With rev-vdW-DF2, we obtain for the band of the Si-O stretch of OH bonded to Si (mixed with the bend of OH bonded to Si; motion of the slab's own bonds; 8 modes per cell) at the reacting site before the step O-H* + HfI4 → O-HfI3* + HI on low-cristobalite SiO2(101) (single-silanol coverage: 4.9 nm⁻²) (1.6 nm² cell) an average length of the stretching bonds of 1.644 Å.

Calculations on InAlP2 (P-4m2) with 1.56% of the P sites occupied by S (3.4×10²⁰ cm⁻³) (ordered alloy, periodic array of neutral dopants, at the undoped r2SCAN lattice, no spin-orbit coupling) with LAK on r2SCAN geometries (remark: the same calculation in HSE06 missed its lab check) yield a Drude effective mass of the dopant-free host with as many conduction electrons, modelled with rigid bands of 0.452 m₀ and an unscreened plasma energy E_p for an equal density of conduction electrons in the frozen band structure of the undoped crystal of 1.02 eV.

Calculations on substitutional Os on the Ga site in monoclinic Ga2O3 (charge +1, spin 1, on the Ga site with 6 O at a mean 2.00 Å, about Cs symmetry, nucleus: Ga with 4 O at 1.82 to 1.88 Å, 3.38 Å from the atom with the most spin, mean of 2 alike) with HSE06 (remark: the isotropic part lacks core polarization) yield a principal value of A(⁶⁹Ga) closest to zero of 16.4 MHz, a gallium-69 hyperfine parameter along the principal axis of second-strongest coupling of 16.8 MHz and a ⁶⁹Ga principal hyperfine coupling constant (largest in magnitude) of 21.9 MHz.

With rev-vdW-DF2//r2SCAN+rVV10, we obtain for the etch step CH2F2(g) → CH2F (on 1 Si) + F (on 1 Si) (CH2F2 breaking its C-F bond) on bare Si(111), with adatoms and rest atoms (2×2) (1.54 nm² cell) (remark: not checked against measurements) a pre-reaction adsorption energy, negative for a bound state of -0.25 eV and a reaction energy ΔE_r from the isolated reactants to the product of -3.04 eV.

With LAK on r2SCAN geometries, we obtain for an In atom (bonded to 6 O; 3.41 Å from the defect) at an O vacancy holding two H (charge 0; as two H on metals; the missing O was bonded to 3 In and 1 Zn; nearest metals In at 2.1 Å, In at 2.1 Å, Zn at 2.3 Å, In at 2.5 Å and Zn at 2.9 Å) in a-In–Ga–Zn–O with cation ratio In:Ga:Zn = 3:1:1 (remark: such values missed their lab check, which had only other elements; a learned potential made the glass) a C_Q (e²qQ/h) of ¹¹⁵In of -131 MHz.

With TASK, we obtain for interstitial H near the pseudomorphic In0.5Ga0.5As/InP(001) interface (8.9 Å into the In0.5Ga0.5As from interface 1, bonded to 1 As at charge +1, bonded to 1 Ga at charge -1) (remark: one site in one model; the same calculation in HSE06 missed its lab check) an effective U for charge state 0 of -0.76 eV.

Calculations on a shorted capacitor of wurtzite Al0.67Sc0.33N (0001) on Pt(111) and under Nb-ended NbN(111) (8 cation planes thick, ordered alloy with zigzag chains of the rarer cation, fcc Pt and rock-salt NbN strained to fit the film, abrupt single-domain model, at the bottom electrode) with PBEsol on r2SCAN+rVV10 geometries (remark: the same calculation in r2SCAN+rVV10 missed its lab check; the top electrode is strained by up to 5.0%; a band edge is near the Fermi level in r2SCAN+rVV10, so carriers may spill into the film; includes any change in the interface's bonding) yield a change in electron Schottky barrier height on polarization reversal (P away from minus toward the electrode) of -0.62 eV.

With r2SCAN+rVV10//rev-vdW-DF2, we obtain for CoCp2 adsorbed on Co/Si-terminated CoSi(100) precovered with 5.1 CH3 per nm² (1.56 nm² cell) (remark: the same calculation in rev-vdW-DF2 missed its lab check on clean surfaces; the slab's lower magnetic state isn't used) an energy of adsorption (negative = exothermic) of -0.64 eV.

With r2SCAN with HSE06 band edges, we obtain for substitutional Pt on the Al site in Al7BN8 [Cm] (an ordered alloy, on the 4b site with 4 N neighbours at a mean 1.90 Å) (remark: spin-orbit coupling matters here, and is left out; less sure for a partly filled d or f shell; a charge may not be stable; an unsure finite-size correction; the host's gap may be too narrow) a (2+/3+) CTL above the VBM of 0.20 eV and a (2+/3+) CTL below the CBM of 4.89 eV.

With PBEsol, we obtain for the band of the Ga-O stretch of OH bonded to Ga (one mode per cell) at the reacting site before the step O-H* + O-SiH2(NEt2)* → (O)2SiH2* + HNEt2 (earlier: SiH2(NEt2)2 binds at O-H and loses NEt2 as HNEt2) on amorphous InGaZnO4 with 6.9 OH per nm² (1.2 nm² cell) (remark: such values missed their lab check in r2SCAN+rVV10; one small patch, and a learned potential made the glass) a harmonic wavenumber of 587 1/cm.

Calculations on an O vacancy near the SiO2/Si0.75Ge0.25(001) interface, with Si0.75Ge0.25 strained to Si (5.6 Å into the amorphous SiO2 from interface 1, at a site bonded to 2 Si, Fermi level at the VBM of Si0.75Ge0.25, against O2 molecules) with HSE06 (remark: one site in one model; not checked against measurements) yield a formation energy for a defect charge of 0 of 5.85 eV.

Calculations on a (10-10) slab in vacuum with 6 cation layers cleaved from bulk wurtzite AlN (space group P6_3mc) (3×2 cell, bare, doped with 1 In for Al per 92 Å² cell, dopants in the middle layers) with PBEsol on r2SCAN+rVV10 geometries (remark: not checked against measurements) yield a solution energy (taking up wurtzite InN and giving off wurtzite AlN) of 0.588 eV per In and a magnitude of the change in the vacuum-level step ΔE_vac due to doping of 0.04 eV.

Calculations on formation of cyclo[CCCH2CH2CHCHCH2CH2]* and H* from cyclo[CCH2CH2CHCHCH2CH2CH]* on the Ir(100) facet with harmonic transition-state theory on RPBE//rev-vdW-DF2 yield a log10 k_f(200 °C) in s⁻¹ of 12.2, a log10 k_f(300 °C) in s⁻¹ of 12.3, a log10 k_f(400 °C) in s⁻¹ of 12.5 and a log10 k_b (s⁻¹ per site, unit coverages) at 300 °C of 5.6.

Calculations on the reaction Hf-N + HCl → Hf-Cl + H-N of one molecule with one Hf-N bond in amorphous Hf2Si2O5N2 (at one 2.12 Å bond picked for a low transition state, with the attacked Hf bonded to 3 O and 2 N, and the leaving N to 1 Si and 2 Hf at angles of 99° and 135° to the bond) with PBE0-D3(BJ) on r2SCAN+rVV10 geometries (remark: the same calculation in r2SCAN+rVV10 missed its lab check on reaction energies; a learned potential made the glass; the search is unsure in glasses with a metal; the attacked bond doesn't fully break) yield a reaction energy relative to the gas-phase molecule and the pristine glass (negative = exothermic) of -0.03 eV.

Calculations on a complex of substitutional S on the N site and substitutional Mn on the Ga site in GaN (net spin 4 μB at charge +1 and 5 μB at charge 0, in a metastable form at charge +1) with HSE06 (remark: such values missed their lab check) yield a full width at half maximum of the emission band at 0 K for electron capture at charge +1 of 0.48 eV.

With HSE06, we obtain for Ga-on-As substitution close to the interface of a pseudomorphic Al0.25Ga0.75As layer on GaAs(001) (0.9 Å into the GaAs from interface 1, at a site bonded to 4 Ga) (remark: one site in one model) a net spin polarization N↑ − N↓ in charge state -2 of 0.00 Bohr magnetons, a closest-neighbor bond length of the Ga atom, to another Ga, charge state -2 of 2.370 Å and an IAO charge of the Ga atom, charge state -2 of -0.39 e.

With harmonic transition-state theory on RPBE//rev-vdW-DF2, we obtain for the reaction N2H4* → NH2NH* + H* on Ru(10-15) precovered with 1.8 acac per nm² (1.69 nm² cell, acac: acetylacetonate) a log10 k_f(200 °C) in s⁻¹ of 3.9, a log10 k_f(300 °C) in s⁻¹ of 5.5, a log10 k_f(400 °C) in s⁻¹ of 6.7 and a log10 k_b (s⁻¹ per site, unit coverages) at 300 °C of 4.1.

With r2SCAN+rVV10, we obtain for a surface N atom (bonded to H and 2 Si; 0.1 Å below the adsorbate-free surface's top heavy atom) beside reacted HBr (split into Br (on Si) and H (on N)) on bare (10-10) face of beta-Si3N4 (coverage 0.76 per nm²) (remark: other products may be lower) a bonded N–H distance of 1.02 Å, a min. N-Si bond distance of 1.69 Å and a N-Si bond length (max) of 1.70 Å.

Calculations on the gas-phase protolysis Ti(CH3CH(CH3)O)4 + CH3OH → Ti(CH3CH(CH3)O)3(CH3O) + CH3CH(CH3)OH with r2SCAN-D4//ωB97X-D3(BJ) (remark: the same calculation in ωB97M-V missed its lab check on activation energies; the saddle lies below the separated products) yield a singlet TS enthalpy relative to isolated reactants (T = 298 K) of -9.0 kJ/mol.

Calculations on the gas-phase dissociation ScH(tBu)2⁺ → ScH(tBu)⁺ + tBu with ωB97M-V//ωB97X-D3(BJ) (remark: not checked against measurements) yield a dissociation energy at 0 K of 1.43 eV.

With r2SCAN+rVV10, we obtain for the reaction Si-O + HCl → Si-Cl + H-O of one molecule with one Si-O bond in a-Al2SiO5 (at one 1.57 Å bond picked for a low transition state, with the attacked Si bonded to 4 O, and the leaving O to 1 Si and 1 Al at an angle of 134° to the bond) (remark: a learned potential made the glass; the attacked bond doesn't fully break; includes a lasting rearrangement of the glass) a ZPE of the transition state minus that of the free gas and the empty glass of 0.11 eV.

With RPBE-D3//r2SCAN+rVV10, we obtain for HCOOH on the clean bixbyite In2O3(111) surface (coverage 0.56 per nm², intact) (remark: at best metastable, as a reacted form is lower in r2SCAN+rVV10; a bond of the surface opens) an adsorption energy, defined as E(adsorbate/surface) − E(surface) − E(free adsorbate) of -0.53 eV.

Calculations on the symmetrical tilt grain boundary (20-25)[1-210] in hcp hafnium with r²SCAN (remark: not checked against measurements; a lower structure may exist) yield a W_sep (to plain, relaxed crystal faces) of 3.45 J/m².

Calculations on thermal ALD of RuAl on Al-terminated RuAl(100) using Ru(acac)3 followed by AlH(CH3)2 (doses: 10 Pa for 2 s then 100 Pa for 10 s, with 5 s purges, acac: acetylacetonate) with a mean-field microkinetic model on r2SCAN+rVV10//rev-vdW-DF2 (worse than guessing on published processes) (remark: this model missed its lab check; the model has no sink for the precursor's carbon, so any that stays limits growth; saturation is unsure, as dense layers rebuild the surface; growth, off the film's composition, with solid Al2O3 favoured; the co-reactant alone keeps depositing its own metal) yield a net number of Ru atoms deposited per unit area per cycle at 300 °C of 0.31 atoms/nm².